formula  symmetry  system  theory  remark  result  measured
Nb3Rh  Fm-3m  -  vdW-DF-cx  -  wavenumber of the lowest-lying optical phonon at the Brillouin zone centre (negative if imaginary) 171.0 1/cm  -
V2CoSi2  Immm  -  r2SCAN meta-GGA  -  electronic density of states near the Fermi level (within about 0.2 eV) 0.743 states/eV per atom  -
Ge5C3  I-42m  -  optB88-vdW  -  V/N 15.1 Å³/atom  -
MgAgO2  Cmmm  -  MACE-MPA-0 (machine-learned potential)  without LO-TO splitting  highest Γ-point phonon frequency 482 1/cm  -
CH5NO2  Pc  at 2 GPa  DFT-LDA  -  V/N 7.2 Å³/atom  -
BaSrSi  F-43m  -  DFT (PBEsol)  -  V/N 38.3 Å³/atom  -
Ba2Rh2Si3Ge3  C2  -  HSE06 hybrid DFT  -  V/N 20.0 Å³/atom  -
CdI2-type CaI2  -  -  DD-RSH-CAM  -  calculated band-gap energy 5.88 eV  band gap = 6.0 eV